According to PBE0-D3(BJ) on r²SCAN+rVV10 geometries, the reaction Si-CH3 + NH3 → Si-NH2 + CH4 of one molecule with one Si-CH3 bond in hydrogenated amorphous silicon carbide (SiC:H) with 42% H (modelled as Si40C44H60) (at one 1.87 Å bond picked for a low transition state, with the attacked Si bonded to 1 H and 3 C, and the leaving C to 3 H and 1 Si at angles of 107°, 112° and 114° to the bond) (remark: not checked against measurements; the glass is a bond-switching model) has an initial-state energy (molecule next to the bond) referenced to the free gas and the bare glass of -0.07 eV. At the PBE0-D3(BJ) on r²SCAN+rVV10 geometries level, the reaction Si-H + H2S → Si-SH + H2 of one molecule with one Si-H bond in hydrogenated amorphous silicon nitride (SiN:H) with 20% H (modelled as Si44N62H26) (at one 1.48 Å bond picked as typical, with the attacked Si bonded to 1 H and 3 N, and the leaving H to 1 Si) (remark: not checked against measurements; the glass is a bond-switching model) shows an initial-state energy (molecule next to the bond) referenced to the free gas and the bare glass of 0.37 eV. At the r²SCAN on r²SCAN+rVV10 geometries level, the reaction Si-C + H2O → Si-OH + H-C of one molecule with one Si-C bond in amorphous SiOCN containing 11 atomic percent hydrogen (modeled as Si40O40N18C10H14) (at one 1.88 Å bond picked as typical, with the attacked Si bonded to 2 O, 1 N and 1 C, and the leaving C to 4 Si at angles of 105°, 111° and 122° to the bond) (remark: not checked against measurements; the glass is a bond-switching model) shows an initial-state energy (molecule next to the bond) referenced to the free gas and the bare glass of -0.21 eV. At the r²SCAN on r²SCAN+rVV10 geometries level, the reaction Si-O + H2 → Si-H + H-O of one molecule with one Si-O bond in Si2N2O glass (at one 1.64 Å bond picked for a low transition state, with the attacked Si bonded to 1 O and 3 N, and the leaving O to 2 Si at an angle of 115° to the bond) (remark: not checked against measurements; a learned potential made the glass) shows an initial-state energy (molecule next to the bond) referenced to the free gas and the bare glass of 0.12 eV. According to rev-vdW-DF2 on r²SCAN+rVV10 geometries, the reaction Si-CH3 + H2O → Si-OH + CH4 of one molecule with one Si-CH3 bond in amorphous hydrogenated silicon carbonitride (a-SiCN:H) containing 39 at.% hydrogen (Si36N22C28H54 model) (at one 1.85 Å bond picked for a low product, with the attacked Si bonded to 2 N and 2 C, and the leaving C to 3 H and 1 Si at angles of 108°, 110° and 114° to the bond) (remark: not checked against measurements; the glass is a bond-switching model) has an initial-state energy (molecule next to the bond) referenced to the free gas and the bare glass of -0.37 eV. At the r²SCAN+rVV10 level, the reaction Si-OH + H2 → Si-H + H2O of one molecule with one Si-OH bond in SiO2 glass with six Si atoms per OH group (represented by Si36O75H6) (at one 1.62 Å bond picked as typical, with the attacked Si bonded to 4 O, and the leaving O to 1 H and 1 Si at an angle of 124° to the bond) (remark: not checked against measurements; the glass is a bond-switching model) shows an initial-state energy (molecule next to the bond) referenced to the free gas and the bare glass of 0.05 eV. At the r²SCAN+rVV10 level, the reaction Si-O + H2O → Si-OH + H-O of one molecule with one Si-O bond in densified vitreous SiO2 (at one 1.65 Å bond picked for a low transition state, with the attacked Si bonded to 4 O, and the leaving O to 2 Si at an angle of 123° to the bond) (remark: not checked against measurements; the glass is a bond-switching model) shows an initial-state energy (molecule next to the bond) referenced to the free gas and the bare glass of -0.50 eV. At the rev-vdW-DF2 on r²SCAN+rVV10 geometries level, the reaction Si-N + H2O → Si-OH + H-N of one molecule with one Si-N bond in Hf2Si2O5N2 glass (at one 1.69 Å bond picked as typical, with the attacked Si bonded to 2 O and 2 N, and the leaving N to 3 Si at angles of 120° and 151° to the bond) (remark: not checked against measurements; a learned potential made the glass; other bonds change too; the search is unsure in glasses with a metal) shows an initial-state energy (molecule next to the bond) referenced to the free gas and the bare glass of -1.38 eV. According to r²SCAN+rVV10, the reaction Si-H + HF → Si-F + H2 of one molecule with one Si-H bond in silicon-rich hydrogenated amorphous silicon nitride (SiN:H) with 13% H (modelled as Si52N56H16) (at one 1.48 Å bond picked as typical, with the attacked Si bonded to 1 H, 2 N and 1 Si, and the leaving H to 1 Si) (remark: not checked against measurements; the glass is a bond-switching model) has an initial-state energy (molecule next to the bond) referenced to the free gas and the bare glass of -0.80 eV. According to r²SCAN on r²SCAN+rVV10 geometries, the reaction Hf-O + H2O → Hf-OH + H-O of one molecule with one Hf-O bond in HfSiO4 glass (at one 2.1 Å bond picked for a low transition state, with the attacked Hf bonded to 5 O, and the leaving O to 3 Hf at angles of 97° and 108° to the bond) (remark: not checked against measurements; a learned potential made the glass; the search is unsure in glasses with a metal) has an initial-state energy (molecule next to the bond) referenced to the free gas and the bare glass of -1.04 eV. At the r²SCAN+rVV10 level, the reaction Si-F + H2O → Si-OH + HF of one molecule with one Si-F bond in fluorinated silicate glass (SiOF) containing 7 at.% F (Si36F8O68 cell) (at one 1.58 Å bond picked as typical, with the attacked Si bonded to F at 1.58, O at 1.60, O at 1.60 and O at 1.63 Å, and the leaving F to 1 Si) (remark: not checked against measurements; the glass is a bond-switching model) shows an initial-state energy (molecule next to the bond) referenced to the free gas and the bare glass of -0.51 eV. According to PBE0-D3(BJ) on r²SCAN+rVV10 geometries, the reaction Ti-O + H2 → Ti-H + H-O of one molecule with one Ti-O bond in TiO2 glass (at one 1.82 Å bond picked for a low product, with the attacked Ti bonded to 5 O, and the leaving O to 2 Ti at an angle of 146° to the bond) (remark: not checked against measurements; a learned potential made the glass; other bonds change too; the search is unsure in glasses with a metal) has an initial-state energy (molecule next to the bond) referenced to the free gas and the bare glass of 0.62 eV. According to r²SCAN+rVV10, the reaction Si-CH3 + NH3 → Si-NH2 + CH4 of one molecule with one Si-CH3 bond in OSG network (SiCOH) of composition Si30C10O55H30 with a third as many CH3 groups as silicon atoms (at one 1.83 Å bond picked as typical, with the attacked Si bonded to 3 O and 1 C, and the leaving C to 3 H and 1 Si at angles of 108°, 112° and 113° to the bond) (remark: not checked against measurements; the glass is a bond-switching model) has an initial-state energy (molecule next to the bond) referenced to the free gas and the bare glass of -0.29 eV. According to r²SCAN on r²SCAN+rVV10 geometries, the reaction Si-Si + NH3 → Si-NH2 + H-Si of one molecule with one Si-Si bond in amorphous SiO_x (x = 1.5) in a supercell of composition Si44O66 (at one 2.42 Å bond picked for a low transition state, with the attacked Si bonded to 2 O and 2 Si, and the leaving Si to 2 O and 2 Si at angles of 101°, 105° and 125° to the bond) (remark: not checked against measurements; the glass is a bond-switching model; other bonds change too) has an initial-state energy (molecule next to the bond) referenced to the free gas and the bare glass of -0.02 eV. At the r²SCAN+rVV10 level, the reaction Zn-O + H2O → Zn-OH + H-O of one molecule with one Zn-O bond in InGaZnO4 glass (at one 1.97 Å bond picked for a low transition state, with the attacked Zn bonded to 4 O, and the leaving O to 2 Zn and 2 In at angles of 84°, 113° and 166° to the bond) (remark: not checked against measurements; a learned potential made the glass; other bonds change too; the search is unsure in glasses with a metal) shows an initial-state energy (molecule next to the bond) referenced to the free gas and the bare glass of -0.43 eV. At the r²SCAN on r²SCAN+rVV10 geometries level, the reaction Si-O + H2O → Si-OH + H-O of one molecule with one Si-O bond in BPSG (Si28B6P4O75 model, Si:B:P = 14:3:2) (at one 1.62 Å bond picked for a low transition state, with the attacked Si bonded to 4 O, and the leaving O to 2 Si at an angle of 144° to the bond) (remark: not checked against measurements; the glass is a bond-switching model) shows an initial-state energy (molecule next to the bond) referenced to the free gas and the bare glass of -0.30 eV.